Simulation summary

DFT (r2SCAN) predicts that F in hcp Ru at the symmetric tilt grain boundary with boundary plane (112̄3) and rotation axis [11̄00] (solute on the roomiest Ru site, 0.83 nm² of boundary per solute atom) (remark: this method missed its lab check) has a segregation energy from a substitutional site in bulk Ru (negative if bound) of -1.59 eV.